{"compound": "monoclinic gallium hafnium sulfide (GaHf₅S₈)", "space_group": "C2/m", "method": "r²SCAN", "wavelength (dip in reflectance) [nm]": 490, "reflectance (dip in reflectance) [%]": 20}
{"compound": "monoclinic Y₂V₄Si₃C₃", "space_group": "C2/c", "method": "r²SCAN", "resistivity times mean free path along worst axis [×10⁻¹⁶ Ω m²]": 37.4, "spin polarisation of current [%]": -6}
{"compound": "orthorhombic barium vanadium fluoride (BaVF₅)", "space_group": "P2₁2₁2₁", "method": "r2SCAN+U", "shear modulus [GPa]": 23.0, "Young's modulus [GPa]": 58.0, "Poisson ratio": 0.26, "density [g/cm³]": 4.68, "hydrostatic bulk modulus [GPa]": 37.2, "universal anisotropy index": 1.6}
{"compound": "InSb2Te4", "space_group": "R-3m", "method": "r2SCAN+rVV10", "elastic constant (C11) [GPa]": 64.0, "elastic constant (C12) [GPa]": 32.2, "elastic constant (C13) [GPa]": 24.7, "elastic constant (C33) [GPa]": 37.6, "elastic constant (C44) [GPa]": 20.3, "elastic constant (C14) [GPa]": 10.5}